First-principles data

compound  system  functional  remark  integrated IR absorption intensity per cell, polarised along the surface normal [km/mol]
α-cristobalite SiO2(101) with 4.9 single silanols per nm²  band of the Si-O stretch of OH bonded to Si (mixed with the wag of SiH2 bonded to N and O; the lower in wavenumber of 2 such; 2 modes per cell) at the reacting site after the step O-SiMe3* + SiH2(NEt2)2 → O-SiH2(NEt2)* + SiMe3(NEt2) (earlier: SiMe3(NMe2) binds at O-H and loses NMe2 as HNMe2), 1.6 nm² cell  rev-vdW-DF2  not checked against measurements; the product may have lower forms  73